Calculated properties

compound & system & method & remark & zero-point correction to the reaction energy (from the separated reactants to the separated products) [eV] \\
\hline
dimerized Ge(100)-(2×1) with one terminal Ge-F bond per dimer atom & etch step (*Ge)GeF3 + HCl(g) → *GeH + GeClF3(g) (HCl breaking the last Ge-Ge back bond; once the site has reacted with 2 F2), cell area 1.28 nm² & r2SCAN+rVV10 & may include the relief of strain in an etched pit; other bonds change too & 0.00 \\